DFT results

Formula & Case & Method & Remark & Core-level I 3d5/2 binding energy (from the vacuum level of the adsorbate-free surface, calibrated to one measured line) [eV] \\
\hline
am-Al2O3 with a surface F concentration of 7.2 at./nm² & I atom (bonded to Si) of intact adsorbed SiH2I2, 0.90 nm⁻² coverage & PBEsol ΔSCF on r2SCAN+rVV10 geometries & its lab check passed, but had no case like this; one small patch, and a learned potential made the glass; the surface is metastable, as it has a lower form & 626.69 \\